* ordered Mg0.25Zn0.75Se (space group P-43m, #215), substitutional ruthenium impurity at the zinc site, alloy with ordered site occupancies: DD-RSH-CAM zero phonon line (electron capture at charge +1) 2.47 eV, relaxation energy (electron capture at charge +1) 0.26 eV, mean phonon energy (electron capture at charge +1) 28 meV, lower bound on the Huang Rhys factor (electron capture at charge +1) 9.4, classical barrier to nonradiative capture (electron capture at charge +1) 4.69 eV, emission peak if radiative (electron capture at charge +1) 2.21 eV
* ordered Ge0.25Si0.75 (space group P-4m2, #115), substitutional copper impurity at the silicon site, ordered alloy, Wyckoff 2g, site coordination 2 Si + 2 Ge, d_avg = 2.38 Å: HSE06 (remark: this method missed its lab check on levels) zero phonon line (hole capture at charge -1) 0.46 eV, relaxation energy (hole capture at charge -1) 0.09 eV, mean phonon energy (hole capture at charge -1) 34 meV, lower bound on the Huang Rhys factor (hole capture at charge -1) 2.7, classical barrier to nonradiative capture (hole capture at charge -1) 0.38 eV, emission peak if radiative (hole capture at charge -1) 0.37 eV